monoclinic Sc6GeSe5 (C2/m) / r²SCAN / ratio of the second-greatest to the greatest of the three principal plasma energies: 0.96 / share of sunlight that a flat surface absorbs: 53 % / transmittance of daylight through a film 10 nm thick: 56 % / plasmonic quality −ε1/ε2 at 633 nm: 0.00 / reflectance at 633 nm: 19 % / contrast of the reflectance between polarisations at 633 nm: 1 points
Sr2Rh12Si7 (P-6) / r²SCAN / ratio of the second-greatest to the greatest of the three principal plasma energies: 0.67 / share of sunlight that a flat surface absorbs: 42 % / transmittance of daylight through a film 10 nm thick: 23 % / plasmonic quality −ε1/ε2 at 633 nm: 0.08 / reflectance at 633 nm: 56 % / contrast of the reflectance between polarisations at 633 nm: 3 points
Ti5Si3B (P63/mcm) / r²SCAN / ratio of the second-greatest to the greatest of the three principal plasma energies: 0.60 / share of sunlight that a flat surface absorbs: 47 % / transmittance of daylight through a film 10 nm thick: 22 % / plasmonic quality −ε1/ε2 at 300 nm: 0.00 / reflectance at 300 nm: 42 % / contrast of the reflectance between polarisations at 300 nm: 2 points
monoclinic Ca3Pt4Al7 (C2/m) / r²SCAN / ratio of the second-greatest to the greatest of the three principal plasma energies: 0.71 / share of sunlight that a flat surface absorbs: 33 % / transmittance of daylight through a film 10 nm thick: 26 % / plasmonic quality −ε1/ε2 at 633 nm: 0.62 / reflectance at 633 nm: 66 % / contrast of the reflectance between polarisations at 633 nm: 7 points
tetragonal Ta4W (I4/m) / r²SCAN+rVV10 / ratio of the second-greatest to the greatest of the three principal plasma energies: 0.81 / share of sunlight that a flat surface absorbs: 35 % / transmittance of daylight through a film 10 nm thick: 30 % / plasmonic quality −ε1/ε2 at 1064 nm: 1.91 / reflectance at 1064 nm: 87 % / contrast of the reflectance between polarisations at 1064 nm: 3 points
C40 VSi2 (P6422) / r²SCAN / ratio of the second-greatest to the greatest of the three principal plasma energies: 0.67 / share of sunlight that a flat surface absorbs: 51 % / transmittance of daylight through a film 10 nm thick: 20.8 % / plasmonic quality −ε1/ε2 at 555 nm: 0.00 / reflectance at 555 nm: 50 % / contrast of the reflectance between polarisations at 555 nm: 1 points
Mg2Pd3Sb (P-3m1) / r²SCAN / ratio of the second-greatest to the greatest of the three principal plasma energies: 0.99 / share of sunlight that a flat surface absorbs: 39 % / transmittance of daylight through a film 200 nm thick: 0.00 % / plasmonic quality −ε1/ε2 at 555 nm: 0.16 / reflectance at 555 nm: 50 % / contrast of the reflectance between polarisations at 555 nm: 6 points
orthorhombic Y2AuAl (Amm2) / r²SCAN / ratio of the second-greatest to the greatest of the three principal plasma energies: 0.54 / share of sunlight that a flat surface absorbs: 42 % / transmittance of daylight through a film 200 nm thick: 0.00 % / plasmonic quality −ε1/ε2 at 555 nm: 0.47 / reflectance at 555 nm: 56 % / contrast of the reflectance between polarisations at 555 nm: 10 points
orthorhombic IrCu3 (Pnma) / r²SCAN / ratio of the second-greatest to the greatest of the three principal plasma energies: 0.90 / share of sunlight that a flat surface absorbs: 37 % / transmittance of daylight through a film 10 nm thick: 16 % / plasmonic quality −ε1/ε2 at 633 nm: 0.08 / reflectance at 633 nm: 61 % / contrast of the reflectance between polarisations at 633 nm: 9 points
hexagonal ThCo2Ga3 (P6/mmm) / r²SCAN / ratio of the second-greatest to the greatest of the three principal plasma energies: 0.93 / share of sunlight that a flat surface absorbs: 41 % / transmittance of daylight through a film 200 nm thick: 0.00 % / plasmonic quality −ε1/ε2 at 555 nm: 0.01 / reflectance at 555 nm: 51 % / contrast of the reflectance between polarisations at 555 nm: 7 points
monoclinic Ba3Ti3O8 (C2/m) / r²SCAN / ratio of the second-greatest to the greatest of the three principal plasma energies: 0.83 / share of sunlight that a flat surface absorbs: 80 % / transmittance of daylight through a film 10 nm thick: 79 % / plasmonic quality −ε1/ε2 at 633 nm: 0.00 / reflectance at 633 nm: 15 % / contrast of the reflectance between polarisations at 633 nm: 17 points
cubic GaTa4Se8 (F-43m) / r²SCAN / ratio of the second-greatest to the greatest of the three principal plasma energies: 1 / share of sunlight that a flat surface absorbs: 67 % / transmittance of daylight through a film 10 nm thick: 44 % / plasmonic quality −ε1/ε2 at 633 nm: 0.00 / reflectance at 633 nm: 36 % / contrast of the reflectance between polarisations at 633 nm: 0 points
SrPd6P2 (Pa-3) / r²SCAN / ratio of the second-greatest to the greatest of the three principal plasma energies: 1 / share of sunlight that a flat surface absorbs: 47 % / transmittance of daylight through a film 10 nm thick: 32 % / plasmonic quality −ε1/ε2 at 532 nm: 0.00 / reflectance at 532 nm: 45 % / contrast of the reflectance between polarisations at 532 nm: 0 points
monoclinic KZr5S8 (C2/m) / r²SCAN / ratio of the second-greatest to the greatest of the three principal plasma energies: 0.62 / share of sunlight that a flat surface absorbs: 62 % / transmittance of daylight through a film 200 nm thick: 5 % / plasmonic quality −ε1/ε2 at 555 nm: 0.00 / reflectance at 555 nm: 14 % / contrast of the reflectance between polarisations at 555 nm: 7 points
rhombohedral Pd3Ag5 (R-3m) / r²SCAN / ratio of the second-greatest to the greatest of the three principal plasma energies: 0.96 / share of sunlight that a flat surface absorbs: 33 % / transmittance of daylight through a film 10 nm thick: 30 % / plasmonic quality −ε1/ε2 at 633 nm: 0.46 / reflectance at 633 nm: 60 % / contrast of the reflectance between polarisations at 633 nm: 2 points
gamma-TiAl / r²SCAN / ratio of the second-greatest to the greatest of the three principal plasma energies: 1 / share of sunlight that a flat surface absorbs: 43 % / transmittance of daylight through a film 200 nm thick: 0.00 % / plasmonic quality −ε1/ε2 at 555 nm: 0.00 / reflectance at 555 nm: 50 % / contrast of the reflectance between polarisations at 555 nm: 1 points
tetragonal Mg4Pt2GaGe (P-4m2) / r²SCAN / ratio of the second-greatest to the greatest of the three principal plasma energies: 1 / share of sunlight that a flat surface absorbs: 41 % / transmittance of daylight through a film 10 nm thick: 20 % / plasmonic quality −ε1/ε2 at 633 nm: 0.00 / reflectance at 633 nm: 55 % / contrast of the reflectance between polarisations at 633 nm: 11 points
tetragonal Ti5CoSb2 (I4/mcm) / r²SCAN / ratio of the second-greatest to the greatest of the three principal plasma energies: 0.72 / share of sunlight that a flat surface absorbs: 45 % / transmittance of daylight through a film 10 nm thick: 23 % / plasmonic quality −ε1/ε2 at 633 nm: 0.00 / reflectance at 633 nm: 53 % / contrast of the reflectance between polarisations at 633 nm: 6 points
hexagonal Ho5Tl4 (P63/mcm) / r²SCAN / ratio of the second-greatest to the greatest of the three principal plasma energies: 0.67 / share of sunlight that a flat surface absorbs: 42 % / plasmonic quality −ε1/ε2 at 1550 nm: 0.00 / reflectance at 1550 nm: 66 % / contrast of the reflectance between polarisations at 1550 nm: 2 points
Zr4Co2In5 (P2/m) / r²SCAN+rVV10 / ratio of the second-greatest to the greatest of the three principal plasma energies: 0.62 / share of sunlight that a flat surface absorbs: 45 % / transmittance of daylight through a film 200 nm thick: 0.00 % / plasmonic quality −ε1/ε2 at 555 nm: 0.00 / reflectance at 555 nm: 52 % / contrast of the reflectance between polarisations at 555 nm: 2 points
tetragonal Tc2Al (I4/mmm) / r²SCAN / ratio of the second-greatest to the greatest of the three principal plasma energies: 1 / share of sunlight that a flat surface absorbs: 45 % / transmittance of daylight through a film 10 nm thick: 14 % / plasmonic quality −ε1/ε2 at 350 nm: 0.26 / reflectance at 350 nm: 66 % / contrast of the reflectance between polarisations at 350 nm: 8 points
SrIrSi3 (I4mm) / r²SCAN / ratio of the second-greatest to the greatest of the three principal plasma energies: 0.85 / share of sunlight that a flat surface absorbs: 39 % / transmittance of daylight through a film 10 nm thick: 32 % / plasmonic quality −ε1/ε2 at 633 nm: 0.67 / reflectance at 633 nm: 63 % / contrast of the reflectance between polarisations at 633 nm: 29 points
monoclinic V6O13 (C2/m) / r²SCAN / ratio of the second-greatest to the greatest of the three principal plasma energies: 0.35 / share of sunlight that a flat surface absorbs: 72 % / transmittance of daylight through a film 10 nm thick: 75 % / plasmonic quality −ε1/ε2 at 633 nm: 0.00 / reflectance at 633 nm: 23 % / contrast of the reflectance between polarisations at 633 nm: 9 points
Hf3AlC2 MAX phase (P63/mmc) / r²SCAN / ratio of the second-greatest to the greatest of the three principal plasma energies: 1 / share of sunlight that a flat surface absorbs: 49 % / transmittance of daylight through a film 10 nm thick: 28 % / plasmonic quality −ε1/ε2 at 633 nm: 0.00 / reflectance at 633 nm: 46 % / contrast of the reflectance between polarisations at 633 nm: 11 points